crystal & symmetry & case & method & mean nearest-neighbour (NN) spacing [angstrom] & thickness t measured between outermost atomic centres [angstrom] & average interlayer spacing [angstrom] \\
\hline
PbSiAs2 & R3m & sheet, 3 layers & PBE+D3(BJ) & 2.460 & 22.29 & 8.699 \\